Simulation summary

Task: estimate the r²SCAN result for FeCo2 in P-3m1.
Answer: average volume per atom 11.2 A^3/atom

Task: estimate the r2SCAN+rVV10 result for a (20-1)-oriented surface of Li2Sn2S3 in C2/m.
Answer: γ_surf 0.34 J m-2

Task: estimate the r²SCAN result for Ta3Sn in Pm-3n (remark: −2.97 eV on another face).
Answer: adsorption energy E_ads of O at the r2SCAN level -3.258 eV

Task: estimate the r²SCAN result for ReSi7O16 in P1.
Answer: compression modulus 21 GPa

Task: estimate the HSE result for CdSnGeAsP in P1.
Answer: computed energy gap 0.65 eV

Q: What does r²SCAN give for Sm2W3Si4 in P21/c?
A: The average energy of a set of vacancies is 1.95 eV.

Task: estimate the r²SCAN result for a (11-20)-oriented surface of Hf2Sn in P63/mmc (remark: on (11−20), with the saddle 0.53 eV below the gas).
Answer: r2SCAN H2O(g) dissociative chemisorption barrier 0.00 eV

Task: estimate the GGA-PBEsol result for langasite-type La3Ga5SnO14.
Answer: computed minimum direct band gap 3.51 eV
As measured, it has a band gap of 4.6 eV (langasite family).

Q: What does r²SCAN give for chalcopyrite MgSiAs2?
A: The electronic dielectric permittivity ε_el (r2SCAN meta-GGA) is 8.69.

Q: What does r²SCAN give for the (121) surface of PrInO3 in Pnma?
A: The γ_surf is 1.23 J m-2.

Task: estimate the r²SCAN result for Ag2ZnSiS4 in Pc.
Answer: average volume per atom 20.9 A^3/atom

Q: What does a search for hops corrected in HSE06 (with a learned potential, which alone relaxed some or all structures) give for BaGd2ZnO5 in Pnma (ion: Cu, by: interstitial, directions: 1)?
A: The lowest barrier to long-range interstitial Cu migration with the HSE06 hybrid functional is 0.52 eV.